{"compound": "unsupported 5-cation-layer Hf₀.₅Zr₀.₅O₂ (111) slab cleaved from the monoclinic P21/c phase", "system": "layer-by-layer Hf/Zr alternation, 4 O per surface exchanged for F (2 F per O) in a 49 Å² cell", "method": "r2SCAN+rVV10", "remark": "not checked against measurements; the k-mesh can miss a band edge", "E_vac − E_CBM(bulk) at the surface with the higher vacuum level [eV]": 5.60, "electron affinity E_vac − EC (bulk EC, lower of the two faces' vacuum levels) [eV]": 5.40}
{"compound": "slab model of the tetragonal HfO₂ (110) surface (P42/nmc, free-standing, 4 cation layers)", "system": "indexing cell: 3.6 × 3.6 × 5.2 Å, adsorbates: none, symmetry: constrained", "method": "HSE06 on r2SCAN+rVV10 geometries", "remark": "not checked against measurements; keeps its phase only while its symmetry is held; the k-mesh can miss a band edge", "mean electron affinity χ of the two faces, referenced to the bulk conduction band minimum [eV]": 2.84}